Simulation summary

Task: estimate the rev-vdW-DF2 result for Mg3Pd4Al (space group I4/mmm, no. 139).
Answer: density of states within about 0.4 eV of the Fermi level 0.381 states/eV per atom

Task: estimate the r²SCAN result for the P_N defect (site 3 of 3) in HfTa5N6 (space group P-3m1, no. 164) (1 in every 24 substituted).
Answer: density of states within about 0.4 eV of the Fermi level 0.292 states/eV per atom

Q: What does GGA-PBEsol give for Cd substituting for Bi in Y4Bi3 (space group I-43d) (1 in 12)?
A: The density of states within about 0.4 eV of the Fermi level is 0.911 states/eV per atom.

Q: What does r²SCAN give for Lu substituting for V in rutile VO2 (space group P42/mnm) (1 in 8)?
A: The density of states within about 0.4 eV of the Fermi level is 0.369 states/eV per atom, the spin polarisation near the Fermi level is 99.25 %, the net spin moment of the cell is 6 μB and the largest spin moment on one atom is 0.939 μB.